Simulation summary

r2SCAN meta-GGA predicts that Rh_Cu at the (111) extrinsic stacking fault in Cu (Fm-3m) (remark: this method missed its lab check) has a change in the fault energy per 1% of sites (estimated for a dilute random solution) of 2.1 mJ/m².
r2SCAN meta-GGA gives substitutional Ni solute on the Ru site at a coherent (111) twin boundary in Ru (Fm-3m) (remark: this method missed its lab check) a change in the fault energy per 1% of sites (estimated for a dilute random solution) of 4.7 mJ/m².
r²SCAN (VASP) gives Sb substituting for P at an intrinsic stacking fault (ISF) on (111) in InP (F-43m) (charge state 0) (remark: not checked against measurements; no larger than its uncertainty) a change in the fault energy per 1% of sites (of the P sites, estimated for a dilute random solution) of 0.2 mJ/m².
r2SCAN meta-GGA predicts that Ru on Ir's site at the intrinsic stacking fault on (111) in Ir (Fm-3m) (remark: this method missed its lab check) has a change in the fault energy per 1% of sites (estimated for a dilute random solution) of -6.5 mJ/m².
r2SCAN meta-GGA predicts that Te_Re at the (0001) I2 stacking fault in Re (P63/mmc) (remark: this method missed its lab check; the reference site may not be converged) has a change in the fault energy per 1% of sites (estimated for a dilute random solution) of 12.2 mJ/m².
r2SCAN meta-GGA predicts that Ir substituting for Rh at an intrinsic stacking fault (ISF) on (111) in Rh (Fm-3m) (remark: this method missed its lab check) has a change in the fault energy per 1% of sites (estimated for a dilute random solution) of 0.7 mJ/m².
r2SCAN meta-GGA predicts that Te_Zr at the (0001) I2 stacking fault in Zr (P63/mmc) (remark: this method missed its lab check) has a change in the fault energy per 1% of sites (estimated for a dilute random solution) of -28.9 mJ/m².
r2SCAN meta-GGA gives Nb_Os at the (0001) I2 stacking fault in Os (P63/mmc) (remark: this method missed its lab check) a change in the fault energy per 1% of sites (estimated for a dilute random solution) of -11.7 mJ/m².
r2SCAN meta-GGA gives Zn substituting for Pt at an intrinsic stacking fault (ISF) on (111) in Pt (Fm-3m) (remark: this method missed its lab check) a change in the fault energy per 1% of sites (estimated for a dilute random solution) of -3.8 mJ/m².
r2SCAN meta-GGA predicts that V on Au's site at the coherent twin boundary on (111) in Au (Fm-3m) (remark: this method missed its lab check; an electronic state is unsure) has a change in the fault energy per 1% of sites (estimated for a dilute random solution) of 1.5 mJ/m².
r²SCAN (VASP) predicts that Te on Al's site at the coherent twin boundary on (111) in Al (Fm-3m) (remark: this method missed its lab check) has a change in the fault energy per 1% of sites (estimated for a dilute random solution) of -5.7 mJ/m².